DFT results

PBEsol predicts that YLiSe2 [P-3m1] has an elastic constant C13 of 11.50 GPa, an elastic constant C33 of 80.27 GPa, an elastic constant C44 of 19.33 GPa, a Poisson's ratio (Hill average) of 0.231, a longitudinal speed of sound in a polycrystal of 4.102 km/s and a transverse speed of sound in a polycrystal of 2.426 km/s.
PBEsol predicts that orthorhombic CdHgS2 [Pmn2_1, no. 31] has a lowest optical phonon at the zone centre (negative if imaginary) of 25.18 cm⁻¹.